First-principles data

Q: What does DFT (PBEsol) give for the (001) surface plane of F6 Sn1 Sr1 (Fm-3m) (t_film = 13.1 Å)?
A: The surface energy γ is 0.3 J/m^2.

Task: estimate the DFT (PBEsol) result for the (100) surface plane of Al1 Au1 Nb1 (I4mm) (t_film = 8.9 Å).
Answer: surface energy γ 2.0 J/m^2

Q: What does r2SCAN+SOC give for the (001) surface plane of In3 S2 Se2 (C2/m) (t_film = 6.6 Å) (remark: doubtful: it includes the strain energy of another functional's geometry)?
A: The surface energy γ is 0.3 J/m^2.

Q: What does r2SCAN+SOC give for the (10-10) surface plane of Au3 Cu2 In3 Pd1 (P-62m) (t_film = 13.2 Å) (remark: doubtful: it includes the strain energy of another functional's geometry)?
A: The surface energy γ is 1.0 J/m^2.

Task: estimate the PET-MAD-S 1.6 (machine-learned potential) result for the (110) surface plane of Ba4 O1 P2 (Cmce) (t_film = 9.7 Å).
Answer: surface energy γ 0.6 J/m^2

Q: What does r2SCAN meta-GGA give for the (001) surface plane of Pt4 Rh5 (I4/mmm) (t_film = 5.8 Å)?
A: The surface energy γ is 2.3 J/m^2.

Q: What does BEEF-vdW give for the (101) surface plane of Ni1 Pt1 Ta4 (P4/mcc) (t_film = 7.8 Å) (remark: doubtful: it includes the strain energy of another functional's geometry)?
A: The surface energy γ is 2.6 J/m^2.

Task: estimate the r2SCAN meta-GGA result for the (100) surface plane of ordered Sc0.75In0.25N (Pmmn) (t_film = 8.0 Å).
Answer: surface energy γ 2.7 J/m^2

Q: What does HSE06 hybrid DFT give for the (100) surface of Sc4SbTe3 (I4/mmm) (11.6 Å film) (remark: doubtful: it includes the strain energy of another functional's geometry)?
A: The surface energy γ is 0.3 J/m^2.

Task: estimate the DFT (PBEsol) result for the (110) surface plane of Al1 H6 Li1 Rb2 (Fm-3m) (t_film = 5.6 Å).
Answer: surface energy γ 0.4 J/m^2

Q: What does MS-B86bl give for the (10-10) surface plane of Al2 Ca1 Mg1 Pt2 (P-3m1) (t_film = 7.6 Å) (remark: doubtful: it includes the strain energy of another functional's geometry)?
A: The surface energy γ is 1.6 J/m^2.

Task: estimate the DFT (PBEsol) result for the (001) surface plane of Cu4 P2 Y1 (P4_2/mnm) (t_film = 3.7 Å).
Answer: surface energy γ 1.4 J/m^2

Task: estimate the EAM (force field) result for the (0001) surface of Mg3Zr4 (P63/m) (9.9 Å film).
Answer: surface energy γ 1.2 J/m^2

Task: estimate the PET-OMAD-S (machine-learned potential) result for the (110) surface plane of Cu1 Pt3 (P4/mmm) (t_film = 7.7 Å).
Answer: surface energy γ 2.1 J/m^2

Q: What does HSE06 hybrid DFT give for the (110) surface plane of Ag1 Ga1 In1 La1 (F-43m) (t_film = 12.6 Å) (remark: doubtful: it includes the strain energy of another functional's geometry)?
A: The surface energy γ is 0.7 J/m^2.

Q: What does HSE06 hybrid DFT give for the (10-10) surface of layered LiMoO2 (R-3m) (5.6 Å film) (remark: doubtful: it includes the strain energy of another functional's geometry)?
A: The surface energy γ is 1.7 J/m^2.